When an H atom (neighbours Ga at 1.69 Å (which has 3 O), Zn at 1.74 Å (3 O); nearest O at 2.56 and 2.65 Å) at interstitial H (charge -1; as H on metal; nearest metals Ga at 1.7 Å, Zn at 1.7 Å, Ga at 3.0 Å, In at 3.3 Å and Ga at 3.4 Å) in amorphous-phase InGaZnO4 is calculated with r²SCAN (remark: such values missed their lab check, which had only other elements; a learned potential made the glass; the structure isn't a minimum in HSE06; usually not the lowest form at this charge), the electric quadrupole coupling constant C_Q of the ²H nucleus is 0.060 MHz and the ηQ is 0.39.